Calculated properties

compound & space group & case & functional & result \\
\hline
La$_{4}$Ir$_{16}$B$_{16}$H & P$\bar{4}$, no. 81 & treated as non-magnetic & DFT-r2SCAN & volume per atom 12.8 A^3/atom \\
AlN: AlN with 1 C, 1 Si and 2 H added, and 1 Al and 1 N removed, structure 15f2b9 & - & - & PBEsol & energy relative to the starting structure -0.14 eV \\
NaGaSiTe$_{4}$ & I$\bar{4}$, no. 82 & - & r²SCAN+rVV10 & volume per atom 32.9 A^3/atom \\
Nd$_{2}$AlO$_{3}$N & I4mm, no. 107 & - & a learned potential, on slabs that it relaxed and DFT didn't & Wulff-averaged surface energy from slabs optimized by a machine learning interatomic potential without DFT relaxation 1.75 J/m²; relative area of the predominant {hkl} family on the equilibrium crystal shape (ECS), from MLIP-optimized slabs without DFT reoptimization 30 %; flatness of the Wulff construction from slabs optimized with a machine-learned interatomic potential and not with DFT 1; equilibrium morphology elongation (slabs optimised with an ML potential, not with DFT) 1.11; equilibrium morphology sphericity (slabs optimised by ML potential, not by DFT) 0.96 \\